DFT results

Al2WO6 (space group P-31m) / DFT-PBEsol (remark: without LO-TO splitting) / top zone-centre optical mode 862 1/cm
triclinic Li₂GeTe₃ (space group No. 1) / hybrid DFT (HSE06) (remark: doubtful: it includes the strain energy of another functional's geometry) / formation energy per atom -0.6 eV/atom
tetragonal Al₅Cu₃NiPt (space group No. 99) / r2SCAN+rVV10 / density of states within about 0.2 eV of the Fermi energy 0.217 states/eV per atom
orthorhombic AgTl₂Sb (space group No. 38) / DFT-PBEsol / mean atomic volume 28 Å³ per atom
trigonal In₂Au₃ (space group No. 164), +1.6% (101̄0) biaxial strain / MACE-MPA-0 (machine-learned potential) / mean atomic volume 22 Å³ per atom
trigonal Ti₄Si₂CN (space group No. 164) / MS1 / formation energy per atom -1.0 eV/atom
monoclinic Al₂Ag₃Co₂ (space group No. 12) / EAM (force field) (remark: doubtful: it relaxed to a cell whose proportions differ from the given one's by over 8%) / bulk modulus B 129 GPa
KGdRu2O6 (space group P4/mmm) / LAK (remark: doubtful: the cells may be in different spin or electronic states, so their differences needn't come from the stated change) / density of states within about 0.2 eV of the Fermi energy 0.322 states/eV per atom
monoclinic NbCaBa₂S₆ (space group No. 12), pressure: 4 GPa / hybrid DFT (HSE06) / calculated electronic band gap 0.0 eV
monoclinic ordered In₀.₂₅Al₀.₇₅As₀.₅P₀.₅ (space group No. 6) / LAK / formation energy per atom -0.6 eV/atom
hexagonal AgBa₂LiP₂ (space group No. 187) / SevenNet-0 (machine-learned potential) (remark: without LO-TO splitting) / top zone-centre optical mode 327 1/cm
trigonal ZnCa₂S₃ (space group No. 164) / DFT (r2SCAN) / θ_D from elastic constants 284.1 K